Computed values

## CaLaCu2Si4 in #38
HISS results
mean density of states in a window of roughly ±0.4 eV centred on E_F: 0.221 states/eV per atom

## ordered Zr0.5Ti0.5S in #51, 1/1 superlattice
OFR2 results
mean density of states in a window of roughly ±0.4 eV centred on E_F: 0.531 states/eV per atom

## ordered Ge0.25Si0.75 in #122
LMBJ results
hole effective mass m_h* harmonically averaged over directions: 0.229 m_e

## ordered Si0.5Ge0.5S2 in #82, 1/1 superlattice
PBEsol results
Debye temperature Θ_D from the average sound velocity: 283.1 K